{"formula": "K3In2Te4", "sg": "P1", "xc": "r2SCAN+rVV10", "formation energy [eV per atom]": -0.88}
{"formula": "RhNb₈", "sg": "I4/mmm, no. 139", "xc": "DFT (r2SCAN)", "formation energy [eV per atom]": -0.16}
{"formula": "Co₃Mn₂Si", "sg": "P6₃/mmc, no. 194", "xc": "DFT (r2SCAN)", "formation energy [eV per atom]": -0.27}
{"formula": "Cr₂Hf₂C₃", "sg": "C2/m, no. 12", "xc": "DFT (r2SCAN)", "formation energy [eV per atom]": -0.57}
{"formula": "Ba2CdS3", "sg": "Pnma", "xc": "r2SCAN+rVV10", "formation energy [eV per atom]": -1.93}
{"formula": "V₃InO₉", "sg": "C2/c, no. 15", "xc": "r2SCAN+rVV10", "formation energy [eV per atom]": -2.39}
{"formula": "Rb2Pb2Se3", "sg": "C2/c", "xc": "DFT (r2SCAN)", "formation energy [eV per atom]": -0.96}
{"formula": "scheelite-type samarium arsenate", "xc": "DFT (r2SCAN)", "formation energy [eV per atom]": -2.60}
{"formula": "Nb₁₅YC₈", "sg": "Cm, no. 8", "case": "nonmagnetic calculation", "xc": "DFT (r2SCAN)", "formation energy [eV per atom]": -0.52}
{"formula": "ZnMg₂O₃", "sg": "P-3m1, no. 164", "xc": "HSEsol", "formation energy [eV per atom]": -2.42}
{"formula": "CrZr₅Sb₂", "sg": "I4/mcm, no. 140", "xc": "DFT (r2SCAN)", "formation energy [eV per atom]": -0.53}
{"formula": "CdSr₃O₄", "sg": "Pm-3m, no. 221", "xc": "DFT (r2SCAN)", "formation energy [eV per atom]": -2.52}
{"formula": "Zn₄CuPd₃", "sg": "P4/mmm, no. 123", "xc": "DFT (r2SCAN)", "formation energy [eV per atom]": -0.46}
{"formula": "Al₁₀MgO₁₆", "sg": "R3m, no. 160", "xc": "r2SCAN+rVV10", "formation energy [eV per atom]": -3.32}
{"formula": "uranium rhodium germanium (URhGe)", "sg": "Pnma, no. 62", "xc": "DFT (r2SCAN)", "formation energy [eV per atom]": -0.74}
{"formula": "V5Ge2B", "sg": "I4/mcm", "xc": "DFT (r2SCAN)", "formation energy [eV per atom]": -0.50}